| formula | symmetry | method | energy of formation [eV/atom] |
|---|---|---|---|
| ordered Sc0.75Ga0.25N | Fmmm, orthorhombic | r2SCAN | -1.64 |
| HfZr2N3 | Immm, orthorhombic | PBEsol | -1.92 |